Calculated properties

Zn2Cd3MgSe6 (space group P3m1) by r2SCAN+rVV10 → formation energy -0.85 eV/atom
Mo2NbTaC2 (space group P3m1) by LDA → theoretical band gap 0.00 eV
CsRbMg3SiAs4 (space group P2) by HSE06 → theoretical band gap 1.74 eV
AlTi2C (space group R-3m) by HISS → volume 13.6 Å³/atom
HfRb2Cl4Br2 (space group I4/mmm) by AM05 (remark: doubtful: it includes the strain energy of another functional's geometry) → formation energy -1.85 eV/atom
Ba4P2O (space group Cmce) by PBEsol → volume 30.6 Å³/atom
bcc Sr by PBEsol → density of states within about 0.2 eV of the Fermi level 1.145 states/eV per atom, mean Fermi velocity 2.921 10⁵ m/s, shear modulus (Hill average) 7.38 GPa, Young's modulus (Hill average) 18.61 GPa, energy relative to the fcc structure 0.97 meV/atom, Poisson's ratio (Hill average) 0.260 [experiment: Sr (Fm-3m): Young's modulus 15.7 GPa; Sr (fcc, Fm-3m): Poisson's ratio 0.28 (polycrystal); Sr (α (fcc), Fm-3m): shear modulus 6.2 GPa]
WSrO4 (space group P2/c) by PBEsol → mean distance from the Sr site to its 6 nearest neighbours 2.505 Å
Na3LiH4 (space group Pm-3m) by WC → hole mass (harmonic mean over directions) 0.978 m_e
Ag2Au3 (space group C2/m), at 8 GPa by WC → density of states within about 0.2 eV of the Fermi level 0.250 states/eV per atom
HfAuSn (space group F-43m) by HSE06 → density of states within about 0.2 eV of the Fermi level 0.536 states/eV per atom, mean Fermi velocity 5.653 10⁵ m/s, shear modulus (Hill average) 30.31 GPa, Young's modulus (Hill average) 83.94 GPa, elastic constant C11 153.1 GPa, elastic constant C12 105.3 GPa
ZnBa2SeO6 (space group Fm-3m), +2.4% biaxial strain in the (001) plane by B1WC → volume 12.6 Å³/atom
HfAu2BaSe3S (space group P1), on the lattice of BaAg2HfSe3S by HSE06 → theoretical smallest direct gap 1.638 eV
ZnMg4S2Se3 (space group Imm2), -1.5% biaxial strain in the (001) plane by HISS → theoretical smallest direct gap 4.077 eV
Cs2TiSe3 (space group Cmcm), -1% biaxial strain in the (010) plane by PBEsol → lowest optical phonon at the zone centre (negative if imaginary) 28.96 cm⁻¹
MgLu2 (space group P6_3/mmc) by SG4 → density of states within about 0.2 eV of the Fermi level 1.184 states/eV per atom